Calculated properties

We ran r²SCAN on Pd2Gd2O5 [P42/m] and found that its volume is 13 Å^3/atom.
Measurements on Mn0.5Cr0.5O2 (alloy, orthorhombically distorted rutile, CaCl2 type, Pnnm) find a saturation moment per atom of 0.107 μB. When CrMnO4 [P2/c] is calculated with r2SCANh, the maximum local magnetic moment is 2.52 Bohr magnetons, the saturation magnetization is 0.00 T and the E(lowest non-FM order) − E(FM) is -5 meV per magnetic atom.
We ran r2SCAN fit to orders, mean field on MnCuLiS2 [Fdd2] (transition: Néel) and found that its molecular-field Néel point (fit to ordered spin states) is 503 K.
When PaThC2 [I41/amd] is calculated with r²SCAN, the B0 is 158 GPa.